Simulation summary

When an Al atom (bonded to 4 O at 1.75 to 1.80 Å; 2.4 Å from the defect's centre; 4.2 Å into the amorphous Al2O3 from the interface) at an O vacancy (charge +2; 4.4 Å into the amorphous Al2O3 from the interface) in a stack of amorphous Al2O3 on amorphous SiO2 is calculated with PBEsol ΔSCF on HSE06 geometries (remark: atoms' shifts narrowly missed their lab check; one small model of the interface; includes a wider rearrangement of the stack; the frozen core made Al's shifts 12% off in test molecules), the final-state (screening) part of the Al 2p shift (relative to the same atom without the defect) is -0.15 eV.